Simulation summary

Compound	Space group	System	Functional	Remark	Result
HfNb2P(010) surface	Cmcm, no. 63	4.9 Å thick	r2SCAN+SOC	doubtful	N(E) within ~0.2 eV of EF 1.069 states/eV per atom
LiBaBi	P4/nmm, no. 129	neutral barium vacancy, 24-atom supercell, elemental reference states	AM05	doubtful: it includes the strain energy of another functional's geometry	E_form 3.0 eV
Zn2Ga2Al3(100) surface	C2/m, no. 12	22.8 Å thick	BLYP	doubtful: it includes the strain energy of another functional's geometry	surface energy per unit area 0.2 J/m²
InAlO3	Pnma	(100) surface, 7.9 Å film	hybrid DFT (HSE06)	-	average distance from each atom to its closest neighbor 1.900 Å; slab thickness between the outermost nuclei 7.027 Å; shortest nearest-neighbor distance 1.797 Å
nickel diselenide	I41/amd, no. 141	-	HISS	-	N(E) within ~0.4 eV of EF 0.218 states/eV per atom
W2MoVS8	Imm2, no. 44	neutral sulfur vacancy (site 4 of 4), 24-atom supercell	DFT (r2SCAN)	-	N(E) within ~0.4 eV of EF 0.220 states/eV per atom; spin polarisation in the vicinity of the Fermi level -9.60 %; total magnetic moment per cell 1.306 μB; largest local spin magnetic moment μ_spin 0.773 μB
Pd2NiTe6	P-31m, no. 162	-	DFT (PBEsol)	-	calculated bandgap 0.0 eV
Ge8Si5C3	Cm, no. 8	substitutional arsenic on the silicon site (site 1 of 5), 1 in every 15 substituted	DFT (r2SCAN)	-	lattice parameter a 6.360 Å; lattice parameter b 3.671 Å; c lattice constant 24.39 Å; average distance from the dopant site to its 4 nearest neighbors 2.391 Å; lattice volume change on a per-atom basis 0.320 %
Sc2IrInO8	Cmmm, no. 65	neutral scandium vacancy, 24-atom supercell, elemental reference states	PET-OMat-S (machine-learned potential)	-	E_form 12.3 eV
MnBiSe2I	C2/m, no. 12	substitutional silicon on the bismuth site, 16.7% Si doping	r2SCAN0	not the ground state; doubtful	calculated largest eigenvalue gap in the neighborhood of the Fermi level 2.537 eV; calculated energy gap between occupied and unoccupied states 2.537 eV
La2Ta2O5Se2	I4/mmm	(101) surface, 12.0 Å film	DFT (PBEsol)	-	workfunction 2.5 eV
β-HgS	F-43m	V substituting for Hg, 1 in 27	DFT (LDA)	doubtful: it includes the strain energy of another functional's geometry	substitution energy E_sub -0.6 eV